{"formula": "BiNbLi2O6", "sg": "R-3", "xc": "PBEsol", "average volume per atom [Å3/atom]": 11}
{"formula": "Ba2CoTl2O6", "sg": "Cm", "xc": "PBE+U", "average volume per atom [Å3/atom]": 17}
{"formula": "FeMgO2", "sg": "Pmmm", "case": "(001)-plane biaxial strain: +0.5%", "xc": "LDA", "average volume per atom [Å3/atom]": 9}
{"formula": "RuZrSr2O6", "sg": "C2/m", "case": "under uniaxial strain of -0.75% in the [100] direction", "xc": "MACE-MPA-0 (machine-learned potential)", "average volume per atom [Å3/atom]": 13}